First-principles data

Compound	Space group	Case	Functional	Result
TiZrCN	R3m	-	r²SCAN	unit-cell parameter a 3.169 Å; unit cell dimension c 15.50 Å; calculated density 6.100 g/cm³; ⟨dNN⟩ 2.214 Å; minimum first-shell distance around C 2.180 Å; longest C–X distance (X = first-shell neighbor) 2.286 Å
mu-Nb₇Co₆	-	at 4 GPa	r²SCAN	unit-cell parameter a 4.923 Å; unit cell dimension c 25.70 Å; calculated density 9.268 g/cm³; ⟨dNN⟩ 2.514 Å; minimum first-shell distance around Nb 2.486 Å; longest Nb–X distance (X = first-shell neighbor) 3.126 Å
Zr₂O	P4₂/mnm, tetragonal	-	r²SCAN	unit-cell parameter a 5.404 Å; unit cell dimension c 3.293 Å; calculated density 6.852 g/cm³; ⟨dNN⟩ 2.210 Å
GeP₂ (germanium diphosphide)	Pa-3, cubic	-	r²SCAN	unit-cell parameter a 5.956 Å; calculated density 4.230 g/cm³; ⟨dNN⟩ 2.252 Å
Nb₃Ru₅Ni₄	Pmmm, orthorhombic	-3% (100) biaxial strain	r²SCAN	unit-cell parameter a 3.919 Å; unit-cell parameter b 3.716 Å; unit cell dimension c 10.74 Å; calculated density 10.81 g/cm³; ⟨dNN⟩ 2.572 Å; minimum first-shell distance around Nb 2.556 Å
CsAuTeSe2	C2/c	-	PBEsol	unit-cell parameter a 6.764 Å; unit-cell parameter b 12.98 Å; unit cell dimension c 7.635 Å; calculated density 6.411 g/cm³; ⟨dNN⟩ 2.685 Å; β (conventional cell) 108.1 degrees
SnGe8Si3	P3m1	-	PBEsol	unit-cell parameter a 4.003 Å; unit cell dimension c 19.83 Å; calculated density 4.733 g/cm³; ⟨dNN⟩ 2.436 Å
MnFeCo₂Ge₂	Pmc2₁, orthorhombic	-	PBEsol	unit-cell parameter a 3.729 Å; unit-cell parameter b 6.984 Å; unit cell dimension c 5.533 Å; calculated density 8.618 g/cm³; ⟨dNN⟩ 2.357 Å